First-principles data

Q: What does r2SCAN+rVV10 give for a single Cu atom adsorbed on Mg(0001)?
A: The distance to the nearest Mg atom (at its lowest site) is 2.53 Å, the height above the clean surface's outermost atom (at its lowest site) is 1.57 Å, the magnitude of its Hirshfeld spin moment (at its lowest site) is 0.00 μB and the energy in the hcp hollow less that in the fcc hollow is 0.000 eV.